DFT results

O* on Os(0001) by PET-MAD (a learned potential) → O adsorption energy at 1/4 ML coverage -3.47 eV, incremental adsorption energy of O from 1/4 to 1/2 ML coverage -3.11 eV, O adsorption energy (θ = 1/2 → 1 ML) -2.48 eV, vertical vibrational frequency of oxygen at a coverage of 1/4 monolayer 522 1/cm
elementary diffusion step of thallium along O–Si(IV)–O at the SiO2/Si(001) interface with +2.6% applied strain (model A, around site 30, Si–O–Si bridge angles 161° and 154°) by PET-MAD (a learned potential) → site energy difference (final site minus initial site) 6.74 eV, migration barrier E_m 6.74 eV
O hopping along Sn(for Si³⁺)-CH2(for O)-Si⁴⁺ in amorphous SiO2 with an oxygen vacancy (across 38: Si-O-Si 148°) at +5.0% strain by PET-MAD (a learned potential) → site energy difference (final site minus initial site) -0.312 eV, migration barrier E_m 0.747 eV
Se-doped a-Ni0.50Si0.50/Si contact (sample 3, dopant on Si site 1 in plane 1, with 4 Si neighbors) by HSE06 + SOC → impurity segregation energy from the bulk -1.75 eV, change in electron barrier height (ΔΦ_B,n) -0.748 eV
reaction in which InI inserts into the bond between H3SiH2Si and GeH3 by CCSD(T) at the basis limit → insertion barrier ΔE‡ 165.33 kJ/mol, ΔE_rxn -2.53 kJ/mol, triplet energy of the inserting species relative to its singlet 289.02 kJ/mol
Σ13(510) GB in W with B_i (site 1) + Si_W (roomy site) by PET-MAD (a learned potential) → per-defect segregation energy -1.64 eV, excess free volume 1.04 Å
Σ3(112) grain boundary in Mo with C at interstitial sites 1 and 2 by LDA (SIESTA, on a learned potential's structure, single-ζ) → RA 1.928 fΩ m²
As for Si in plane 1 (site 1, with 2 Ge and 2 Si as neighbours) at a contact of amorphous Ti0.50(Si,Ge)0.50 on Si0.5Ge0.5, sample 12 by a tunnelling model on HSE06 + SOC → log₁₀(ρ_c in Ω·cm²) -8.97